First-principles data

## gas-phase ion-pair formation e⁻ + AlMe2(PH3) → AlMe(PH3)⁺ + CH3⁻ + e⁻
r2SCAN-D4//ωB97X-D3(BJ) results
remark: not checked against measurements
thermochemical onset at 0 K: 8.86 eV